Within r²SCAN, a neutral vacant Si site (Va(Si)) (site 8 of 8) in SnGe5Si8 (space group R3m) (supercell size: 42 atoms) (remark: doubtful: a label or description may not fit the structure that was computed) is found to have a density of states within about 0.4 eV of the Fermi level of 0.139 states/eV per atom.
Li incorporated on the Cr sublattice (Li(Cr)) (12-fold site) in Cr23C6 (space group Fm-3m) (1 out of 23) was studied in r²SCAN+rVV10, where its density of states within about 0.4 eV of the Fermi level equals 0.695 states/eV per atom.
Within LDA, neutral O at an interstitial site (O(i)) in Ta3Mg5N8 (space group R-3m) (supercell size: 32 atoms) is found to have a density of states within about 0.4 eV of the Fermi level of 0.152 states/eV per atom.
Within PBEsol, a neutral Co vacancy (next to 5 Ge and 8 Ni) in Co2Ni6SiGe3 (space group Pm) (24-atom cell) is found to have a density of states within about 0.4 eV of the Fermi level of 0.573 states/eV per atom.